Q: What does r2SCAN give for a Ga atom (bonded to 4 O at 1.80 to 1.85 Å) in amorphous indium-gallium oxide (1:5 In:Ga) (defect-free quenched configuration #8) (remark: such values missed their lab check; a learned potential made the glass)?
A: The NQCC C_Q for Ga-71 is -10.6 MHz and the EFG asymmetry parameter η is 0.64.

Task: estimate the r2SCAN+rVV10 result for a vacuum-separated HfO2 (001) slab containing 6 cation planes and constructed from the non-centrosymmetric orthorhombic structure (space group Pca2_1) (polarization along c, 1×2 cell, OH⁻-capped positive face and H⁺-capped negative face with 2 of each per cell, 1 Nb replacing Hf and 1 N replacing O per 52 Å² cell, dopants in the outermost cation layer of the H⁺-capped face) (remark: not checked against measurements).
Answer: mean CN_eff(Nb) 3.9

Task: estimate the r2SCAN+rVV10 result for polar orthorhombic (Pca21) HfO2 with Ti on 12.5% of the cation sites ((001) film at +2% biaxial strain, one quasi-random Hf28Ti4O64 cell, uniform polarization reversal with oxygen crossing the cation planes, through Pbcm) (remark: not checked against measurements).
Answer: activation barrier for ferroelectric switching 158.5 meV per formula unit, energy difference between the reversed and initial states at fixed dopant positions 0.3 meV per formula unit and Ps = ΔP/2 along the c axis 79.2 μC/cm2

Q: What does LAK on r2SCAN geometries give for a Ga atom (neighbours O at 1.84, 1.86 and 1.92 Å; H at 1.57 Å; nearest metal Ga at 3.25 Å; 1.57 Å from the defect) at an O vacancy holding one H (charge 0; as H on metal; the missing O was bonded to 3 In and 1 Ga; nearest metals Ga at 2.1 Å, In at 2.5 Å, In at 2.7 Å, In at 3.2 Å and In at 3.2 Å) in amorphous indium-gallium oxide (1:1 In:Ga) (remark: a learned potential made the glass; this form is never the stable one in HSE06)?
A: The spin-up minus spin-down s-electron count in the atomic PAW sphere is 0.007 electrons, the p-projected spin density integrated over the atomic PAW sphere is 0.011 electrons and the d spin density integrated over the atom's PAW sphere is 0.001 electrons.

Q: What does PBEsol on r2SCAN geometries give for W-site Sb in amorphous Ta40W35Si25 (mean of the per-site values) (remark: not checked against measurements; a learned potential made the glass; only 1 site gave a value; sites were chosen for an easy hop of the host's atom)?
A: The vacancy binding energy, Eb, with a neighbouring W vacancy (positive if attractive) is 0.27 eV.

Q: What does HSE06 ΔSCF on r2SCAN+rVV10 geometries give for an S atom (in C2H5S; bonded to C, and to 2 Zr of the surface) of reacted EtSH (split into C2H5S (on Zr) and H (on O)) on clean monoclinic ZrO2(001) slab (adsorbed at a surface density of 0.93 × 10¹⁴ per cm²) (remark: not checked against measurements; the surface is metastable, as it has a lower form; other products may be lower)?
A: The S 2p3/2 binding energy minus that of S attached to H and C in gaseous CH3CH2SH is -2.03 eV.

Q: What does r2SCAN+rVV10 give for the band of the O-H stretch of OH bonded to two Al (2 modes per cell) at the reacting site after the step O-H* + O-SiMe2(NMe2)* → (O)2SiMe2* + HNMe2 (earlier: SiMe2(NMe2)2 binds at O-H and loses NMe2 as HNMe2) on hydroxylated α-Al2O3(0001), with 15.3 bridging OH per nm² (1.4 nm² cell) (remark: such values missed their lab check in r2SCAN+rVV10; the product may have lower forms)?
A: The harmonic wave number of the lowest-energy mode in the band is 3852 cm^-1 and the highest harmonic frequency in the band is 3868 cm^-1.

Task: estimate the r2SCAN result for interstitial H in MgO (space group Fm-3m) (net spin 0 μB at charge +1 and 1 μB at charge 0) (remark: one charge is never the lowest (negative U); one vibration describes it poorly; from an extrapolated curve; such values missed their lab check).
Answer: Huang-Rhys parameter for charge state 0, from the relaxed geometry of charge state +1 37

Q: What does PBEsol on rescaled r2SCAN geometries give for cleavage on the (110) plane of BeSe (space group F-43m) (both surfaces Be–Se terminated, initial interplanar distance 1.83 Å at the cleavage plane) (remark: not checked against measurements)?
A: The relaxed cleavage energy (sum over both faces, 1×1 cell) is 1.252 J m⁻², the unrelaxed work of separation (both surfaces combined) is 2.19 J m⁻² and the ideal cleavage strength (rigid separation, estimated at the opening where the r2SCAN stress peaks) is 16.2 GPa.

Q: What does PBEsol give for randomly placed Cu atoms on Ru sites in Ru (space group P63/mmc) (6.2 per 100 lattice sites)?
A: The minimum Cu–Cu nearest-neighbor distance is 2.59 angstrom, the closest Cu···Ru contact is 2.59 angstrom and the minimum Ru–Ru nearest-neighbor distance is 2.57 angstrom.

Q: What does r2SCAN+rVV10 give for the polar Pca2₁ phase of ZrO2 with 6.25 cat.% La and compensating vacancies on 1.56% of O sites ((001) film with εxx = εyy = +3% in the film plane, one Zr30La2O63 SQS supercell, homogeneous reversal via space group Pbcm, O atoms traversing the cation planes)?
A: The transition-state volume per cation is 34.86 Å^3 and the calculated band-gap energy (at the transition state) is 3.33 eV.

Q: What does DD-RSH-CAM give for the point defect Pt_{i} in GaAl7N8 (space group Cm) (alloy with ordered site occupancies) (remark: a further charge may be stable; a lower state may be missing; this method missed its lab check)?
A: The maximum stable charge state is 4 e and the lowest stable charge state is -2 e.

Task: estimate the one-shot HSE06 on r2SCAN+rVV10 orbitals and geometries result for a free-standing Hf0.5Zr0.5O2 slab (parent phase: monoclinic P21/c, orientation: (-111), cation layers: 6) (Hf and Zr in alternate planes, bare, doped with 1 La for Hf and 1 F for O per 44 Å² cell, dopants in the middle layers) (remark: not checked against measurements).
Answer: lanthanum dissolution energy (hexagonal La2O3 + HF in, monoclinic HfO2 + H2O out) 0.228 eV per La

Q: What does r2SCAN+rVV10 give for the band of the rock of NH2 bonded to Si (mixed with the bend of NH bonded to two Si; the lower in wavenumber of 2 such; one mode per cell) at the reacting site before the step N-MoF5* + NH3 → N-MoF4(NH2)* + HF (earlier: MoF6 binds at N-H and loses F as HF; one surface proton had also moved) on β-Si3N4(0001) with 6.0 NH2/nm² and 6.0 NH/nm² (simulation cell of 1.5 nm²) (remark: such values missed their lab check in r2SCAN+rVV10)?
A: The vibrational frequency in the harmonic approximation is 811 cm^-1.

Task: estimate the transition-state theory on RPBE//r2SCAN+rVV10 result for the reaction H2O(g) → OH* + H* (dissociative adsorption; OH goes to the Ga atom and H to the As atom) at the two atoms of one dimer (bare Ga and bare As) on GaAs (001) (clean, c(4x4) alpha phase) (mid-block dimer, 1.28 nm² periodic cell) (remark: r2SCAN+rVV10 missed its lab check on barriers).
Answer: log10 r (r in s⁻¹ per free site), from the gas phase at 1 Torr and 400 °C -5.5, log10 r (r in s⁻¹ per free site), from the gas phase at 1 Torr and 550 °C -4.0 and log10 r (r in s⁻¹ per free site), from the gas phase at 1 Torr and 700 °C -2.9

Q: What does PBEsol on r2SCAN+rVV10 geometries give for the short-circuited RuO2(100)/Pca2_1-ZrO2(001)/RuO2(100) heterostructure with each electrode terminated by its O plane (8 cation planes thick, rutile RuO2 strained to fit the film, abrupt single-domain model, polarization counted from cubic fluorite, polarized from bottom to top, with one O moved from the film's outermost layer into the electrode at the top interface, one per 80 Å², neutral cell) (remark: the same calculation in r2SCAN+rVV10 missed its lab check; an electrode reconstructed; an energy is sensitive to spin; the film's middle turned into the tetragonal phase)?
A: The ΔE for O transfer (film → electrode) is 4.24 eV.